With r²SCAN, we obtain for the (111) surface of MnFeSi2 (Fm-3m) a workfunction of 3.9 eV. With r²SCAN, we obtain for hexagonal PdZn₅(11-20) (P-62m, #189) a surface formation energy of 0.9 J/m^2. With r2SCAN, Reuss's bound at 300 K, we obtain for orthorhombic ZrW₂N₄ (Pbcn, #60) a B_R (300 K, r2SCAN) of 269.0 GPa. With r2SCAN+rVV10, we obtain for orthorhombic InSb (Pbam, #55) a theoretical bandgap energy of 0.2 eV. In the lab, InSb (cubic, F-43m) shows a band gap of 0.18 eV (300 K).